TiZrSr2O6 [P4/mmm, #123], at 10 GPa | LDA | volume 12.1 Å³ per atom
Ti2CSi [Pmmn, #59], at 12 GPa | PET-MAD-S 1.6 (machine-learned potential) | volume 12.3 Å³ per atom